rVV10 gives NiTe2 (space group Cmcm) an average DOS within approximately ±0.2 eV of the Fermi level of 0.575 states/eV per atom and a structural energy difference relative to the R-3m form of 7.35 meV atom⁻¹.
HSE06+D3 gives monoclinic C3H3BrN2O3 (space group P2_1/m, #11) a mean atomic volume of 12.3 Å3/atom.
DFT-PBEsol predicts that tetragonal AlIrTiCa (space group P4/nmm, #129) has an E − E(F-43m ordering) of 89.59 meV atom⁻¹.
DFT-r2SCAN gives orthorhombic Ga3ZnTi2 (space group Cmmm, #65) (-1.5% uniaxial strain parallel to [100]) a unit cell dimension a of 3.736 angstrom, a b-axis length of 12.13 angstrom, a c-axis length of 3.990 angstrom, a crystal density of 6.800 g/cm3, an avg. NN distance rNN of 2.675 angstrom and a shortest Ti–neighbor distance in the first coordination shell of 2.678 angstrom.
DFT-r2SCAN predicts that orthorhombic CoFeCrYC (space group Pmmm, #47) (-3% biaxial strain parallel to (001)) has an average DOS within approximately ±0.2 eV of the Fermi level of 0.669 states/eV per atom, a spin polarisation near the Fermi level of -66.38 % and a highest spin moment of any atom of 2.215 μ_B.
DFT-r2SCAN predicts that trigonal Hg2YbP2 (space group P-3m1, #164) has a formation energy per atom of -0.43 eV atom⁻¹.
Stillinger-Weber (force field) gives rhombohedral Cd3Hg2Te5 (space group R3m, #160) (-1% biaxial strain parallel to (11-20)) a mean atomic volume of 33.5 Å3/atom.
DFT-PBEsol gives an ultrathin sheet of CdBr2 (+2% in-plane uniaxial strain perpendicular to the shortest lattice vector) a strain energy per atom of 1.277 meV atom⁻¹ and an in-plane uniaxial stress (+ tensile, − compressive) of 0.495 N/m.